First-principles data

HSE06 gives an O dangling bond (backed by one Si) with F in place of the O near the interface of SiO2 on Si0.75Ge0.25(001) strained to Si (5.4 Å into the amorphous SiO2 from interface 1) (remark: one site in one model; shallow levels aren't counted) a stable charge state for E$_F$ from E$_V$ to E$_C$ in Si$_{0.75}$Ge$_{0.25}$ of 0.00 e.